{"formula": "PdP2O6", "sg": "C2/c", "case": "electrons", "xc": "r2SCAN + SOC", "Seebeck coefficient at 600 K (doping 1e+18 per cm³) [μV/K]": -768, "Seebeck coefficient at 600 K (doping 1e+19 per cm³) [μV/K]": -569, "Seebeck coefficient at 600 K (doping 1e+20 per cm³) [μV/K]": -371, "Seebeck coefficient at 600 K (doping 1e+21 per cm³) [μV/K]": -176}
{"formula": "monoclinic Cd2As3I", "sg": "No. 15", "case": "n-type conduction", "xc": "HSE06 + SOC", "Seebeck coefficient at 600 K (doping 1e+18 per cm³) [μV/K]": -495, "Seebeck coefficient at 600 K (doping 1e+19 per cm³) [μV/K]": -300, "Seebeck coefficient at 600 K (doping 1e+20 per cm³) [μV/K]": -136, "Seebeck coefficient at 600 K (doping 1e+21 per cm³) [μV/K]": -47}
{"formula": "monoclinic MgMnO(PO4)", "sg": "No. 9", "xc": "r2SCAN+U and HSE06", "elastic constant (C11) [GPa]": 163, "elastic constant (C12) [GPa]": 100, "elastic constant (C13) [GPa]": 67.6, "elastic constant (C22) [GPa]": 184, "elastic constant (C23) [GPa]": 99.3, "elastic constant (C33) [GPa]": 199}
{"formula": "orthorhombic VCoAs", "sg": "No. 62", "case": "T/K = 600", "xc": "DFT (r2SCAN)", "lattice thermal conductivity [W/(m K)]": 7.3, "isotopically pure lattice thermal conductivity [W/(m K)]": 7.3, "lattice thermal conductivity in 100 nm grains [W/(m K)]": 5.6, "lattice thermal diffusivity [mm²/s]": 2.3, "isochoric heat capacity [MJ/(m³ K)]": 3.14, "heat capacity weighted anharmonic linewidth percent of frequency": 1.0}